Simulation summary

With hybrid DFT (HSE06), we obtain for tetragonal FeGe2NiV2 (No. 115) a computed least direct gap of 1.40 eV.